With HSE06, we obtain for a complex of substitutional P and substitutional As in diamond-cubic Ge (Fd-3m) (remark: shallow levels aren't counted) an upper limit of the stable charge-state range of 2 e and a lowest stable charge state of 0 e.

With HSE06, we obtain for a S atom occupying a F lattice site in PNF2 (Cmc2_1) a charge-state transition level (+1/0) referenced to the VBM of 2.17 eV, a charge-state transition level (+1/0) under the CBM of 5.49 eV, a charge-state transition level (0/-1) referenced to the VBM of 3.26 eV and a charge-state transition level (0/-1) under the CBM of 4.40 eV.